Computed values

compound	space group	theory	result
hexagonal CuAuGa2O4	P-6m2	r²SCAN	electronic permittivity by r2SCAN 6.48
HfFeAs	Pnma	r²SCAN	calculated band gap 0.00 eV